Calculated properties

a mean-field microkinetic model on optB88-vdW//rev-vdW-DF2 (worse than guessing on published processes) gives thermal ALD of Co on Co(0001) from Co(iPr-amd)2, then AlH3(N(CH3)3) (doses: 10 Pa for 2 s then 100 Pa for 10 s, with 5 s purges, iPr-amd: N,N'-diisopropylacetamidinate) (remark: this model missed its lab check; the precursor already loosens a ligand as it lands; the model has no sink for the precursor's carbon, so any that stays limits growth; saturation is unsure, as dense layers rebuild the surface; the cycles deposit an excess of the co-reactant's metal, with solid AlN favoured; the co-reactant alone keeps depositing its own metal) a net Co growth per cycle at 100 °C of 0.00 atoms/nm² and a net Co growth per cycle at 200 °C of 0.00 atoms/nm².
a mean-field microkinetic model on optB88-vdW//rev-vdW-DF2 (worse than guessing on published processes) gives CoSi₂ thermal ALD with alternating Co(CH₂CHCH₂)(CO)₃ and SiH₂I₂ pulses, Co(CH₂CHCH₂)(CO)₃ first, on Si-terminated CoSi₂(111) (doses: 10 Pa for 2 s then 100 Pa for 10 s, with 5 s purges) (remark: this model missed its lab check; growth from the precursor alone may be false; the model has no sink for the precursor's carbon, so any that stays limits growth; unlimited, CVD-like growth from an endless supply of gas, off the film's composition, with solid C favoured) a net Co growth per cycle at 400 °C of 14 atoms/nm² and a net Si growth per cycle at 400 °C of 3.1 atoms/nm².